Calculated properties

| formula | space group | method | result |
|---|---|---|---|
| rhombohedral Y4Ru2Rh | R-3m, rhombohedral | r²SCAN | free-carrier plasma energy without interband screening 3.81 eV; smallest principal Drude plasma energy ħω_p 3.74 eV; energy of the lowest-lying plasmon 11.22 eV; localised surface plasmon Q factor (−ε1/ε2) for 633 nm light 0.28; total solar absorptance of an opaque surface 42 %; luminous transmittance of a 10 nm thick film 32 % |
| orthorhombic TiNb3Mo4 | Pmmm, orthorhombic | r²SCAN | free-carrier plasma energy without interband screening 7.00 eV; smallest principal Drude plasma energy ħω_p 6.26 eV; energy of the lowest-lying plasmon 11.03 eV; localised surface plasmon Q factor (−ε1/ε2) for 633 nm light 0.17; total solar absorptance of an opaque surface 31 %; luminous transmittance of a 10 nm thick film 21 % |
| cubic IrSn2 | Fm-3m, cubic | r²SCAN | free-carrier plasma energy without interband screening 6.00 eV; energy of the lowest-lying plasmon 16.45 eV; localised surface plasmon Q factor (−ε1/ε2) for 633 nm light 0.22; total solar absorptance of an opaque surface 41 %; luminous transmittance of a 10 nm thick film 37 %; average interband ε₂ between 800 and 2500 nm 22 |
| monoclinic LaPd2In2 | P21/m, monoclinic | r²SCAN | free-carrier plasma energy without interband screening 3.83 eV; smallest principal Drude plasma energy ħω_p 2.94 eV; energy of the lowest-lying plasmon 10.92 eV; localised surface plasmon Q factor (−ε1/ε2) for 633 nm light 0.51; total solar absorptance of an opaque surface 39 %; luminous transmittance of a 10 nm thick film 38 % |
| Y3GaTe2 | Immm | r2SCAN+rVV10 | free-carrier plasma energy without interband screening 2.23 eV; smallest principal Drude plasma energy ħω_p 1.74 eV; energy of the lowest-lying plasmon 14.96 eV; total solar absorptance of an opaque surface 59 %; luminous transmittance of a 10 nm thick film 45 %; hyperbolic spectral bandwidth Δ(ħω) 0.00 eV |
| hexagonal ZrZnIn | P63/mmc, hexagonal | r²SCAN | free-carrier plasma energy without interband screening 3.52 eV; smallest principal Drude plasma energy ħω_p 2.27 eV; energy of the lowest-lying plasmon 14.27 eV; total solar absorptance of an opaque surface 49 %; luminous transmittance of a 10 nm thick film 28 %; hyperbolic spectral bandwidth Δ(ħω) 0.00 eV |
| MoNiPd | Imm2 | r²SCAN | free-carrier plasma energy without interband screening 5.36 eV; smallest principal Drude plasma energy ħω_p 4.30 eV; energy of the lowest-lying plasmon 11.80 eV; total solar absorptance of an opaque surface 34 %; luminous transmittance of a 10 nm thick film 11 %; hyperbolic spectral bandwidth Δ(ħω) 0.00 eV |
| spinel CuCo2Se4 | Fd-3m, cubic | r²SCAN | free-carrier plasma energy without interband screening 2.69 eV; energy of the lowest-lying plasmon 4.59 eV; photon-energy span of the clear window above the plasmon 0.00 eV; total solar absorptance of an opaque surface 54 %; luminous transmittance of a 10 nm thick film 28 %; average interband ε₂ between 800 and 2500 nm 18 |
| orthorhombic Sc3MgPt2 | Pmc21, orthorhombic | r²SCAN | free-carrier plasma energy without interband screening 1.86 eV; smallest principal Drude plasma energy ħω_p 1.77 eV; energy of the lowest-lying plasmon 11.86 eV; localised surface plasmon Q factor (−ε1/ε2) for 633 nm light 0.18; total solar absorptance of an opaque surface 46 %; luminous transmittance of a 10 nm thick film 34 % |
| orthorhombic Zr2AuB2 | Cmmm, orthorhombic | r²SCAN | free-carrier plasma energy without interband screening 5.40 eV; smallest principal Drude plasma energy ħω_p 4.27 eV; energy of the lowest-lying plasmon 17.22 eV; total solar absorptance of an opaque surface 45 %; luminous transmittance of a 10 nm thick film 35 %; hyperbolic spectral bandwidth Δ(ħω) 0.00 eV |
| LaAu2AlSi | P4/nmm | r²SCAN | free-carrier plasma energy without interband screening 5.02 eV; smallest principal Drude plasma energy ħω_p 4.77 eV; energy of the lowest-lying plasmon 13.13 eV; total solar absorptance of an opaque surface 44 %; luminous transmittance of a 10 nm thick film 28 %; hyperbolic spectral bandwidth Δ(ħω) 0.00 eV |
| tetragonal PtCu4 | I4/m, tetragonal | r²SCAN | free-carrier plasma energy without interband screening 6.71 eV; smallest principal Drude plasma energy ħω_p 6.58 eV; localised surface plasmon Q factor (−ε1/ε2) for 633 nm light 0.55; total solar absorptance of an opaque surface 31 %; luminous transmittance of a 10 nm thick film 28 %; hyperbolic spectral bandwidth Δ(ħω) 0.00 eV |